Simulation summary

Ge$_2$H$_7$Cl$_3$ (No. 1) / rev-vdW-DF2 / net moment 0.00 μB/atom
PbZrO$_4$ (No. 13) / r²SCAN / net moment 0.00 μB/atom
Cs$_3$BiF$_6$ (No. 223) / r²SCAN / net moment 0.00 μB/atom
Li2CaMgF6 (P21) / r²SCAN / net moment 0.00 μB/atom
LiZnAlAs2 (Fdd2) / r2SCANh / net moment 0.00 μB/atom
NaCaFeF$_6$ (No. 149) / r2SCAN+U (remark: the magnetic order is undecided) / net moment 0.00 μB/atom
MgMoO$_4$ (No. 216) / r2SCAN+U / net moment 0.00 μB/atom
GdBiTe$_3$ (No. 160) / r²SCAN / net moment 0.00 μB/atom
Tl2SiTe3 (P-1) / r²SCAN / net moment 0.00 μB/atom
FeInI$_4$Br (No. 1) / r2SCAN+U / net moment 0.00 μB/atom
Mg$_2$Ni$_4$In$_3$ (No. 166) / r²SCAN / net moment 0.00 μB/atom
cubic CsPbBr3 (Pm-3m) / HSEsol / net moment 0.00 μB/atom